Simulation summary

H-terminated Si(110) surface, one H atop each top Si atom, after Br substitution of 0.8 H nm⁻², 1.25 nm² surface cell
functional: HSE06//r²SCAN+rVV10
remark: r2SCAN+rVV10 missed its lab check on level shifts
surface-modification-induced change in vacuum level relative to the electrostatic potential at the slab center: 0.18 eV

rearranged configuration of a-SiO2 with surface OH after HF adsorption at 2.8 molecules/nm², 1.45 nm² surface cell
functional: HSE06//r²SCAN+rVV10
remark: a rebuilt layer, which a real surface needn't reach; one patch of a glass that a learned potential made
surface-modification-induced change in vacuum level relative to the electrostatic potential at the slab center: 0.72 eV

AlN(0001) (0.75 ML NH2 and 0.25 ML NH3 filling the Al top sites) + 1.0 HF adsorbed per nm², 1.00 nm² surface cell
functional: r²SCAN+rVV10
remark: the polar slab has an unscreened field
surface-modification-induced change in vacuum level relative to the electrostatic potential at the slab center: 0.03 eV

rearranged m-HfO2(001) slab with HF adsorbed on the bare surface at an areal density of 17.1 nm⁻², 1.05 nm² surface cell
functional: r²SCAN+rVV10
remark: a rebuilt layer, which a real surface needn't reach
surface-modification-induced change in vacuum level relative to the electrostatic potential at the slab center: -1.11 eV

rearranged F-containing amorphous Al2O3 after adsorption of 5.4 HF/nm², 1.11 nm² surface cell
functional: rev-vdW-DF2//r²SCAN+rVV10
remark: a rebuilt layer, which a real surface needn't reach; one patch of a glass that a learned potential made
surface-modification-induced change in vacuum level relative to the electrostatic potential at the slab center: -0.82 eV

initially bare anatase TiO2(101) surface at an adsorbed HF coverage of 1.7 nm⁻², 1.16 nm² surface cell
functional: HSE06//r²SCAN+rVV10
surface-modification-induced change in vacuum level relative to the electrostatic potential at the slab center: 0.13 eV

β-Si3N4(0001) (6.0 NH2 nm⁻², 6.0 NH nm⁻²) covered with 2.7 nm⁻² of adsorbed HF, 1.50 nm² surface cell
functional: RPBE//r²SCAN+rVV10
surface-modification-induced change in vacuum level relative to the electrostatic potential at the slab center: 0.50 eV

Si0.5Ge0.5(100)-(2×1), with one Cl on each dimer atom, after replacing 3.3 Cl per nm² by F, 1.23 nm² cell
functional: r²SCAN+rVV10
remark: one random arrangement of the alloy; this method missed its lab check on level shifts
surface-modification-induced change in vacuum level relative to the electrostatic potential at the slab center: 0.30 eV

fluorinated (111) facet of bixbyite-structured In2O3 carrying 3.4 bridging fluorine atoms per square nanometer, after taking up 1.1 HF per square nanometer, 1.78 nm² surface cell
functional: r²SCAN+rVV10
remark: a rebuilt layer, which a real surface needn't reach
surface-modification-induced change in vacuum level relative to the electrostatic potential at the slab center: -0.03 eV

H-covered amorphous InGaZnO4 (15.5 H/nm², initially bare), 1.16 nm² surface cell
functional: rev-vdW-DF2//r²SCAN+rVV10
remark: a rebuilt layer, which a real surface needn't reach; electrons probably enter the slab's conduction band, so it's sensitive to the cell and method; one patch of a glass that a learned potential made
surface-modification-induced change in vacuum level relative to the electrostatic potential at the slab center: -0.77 eV